First-principles data

We ran HSE06 on a Bi_Sn center (site 6 of 7) in Si9Sn7 in Pmm2 (substitution level 1/14) and found that its calculated occupied-unoccupied gap is 0.000 eV.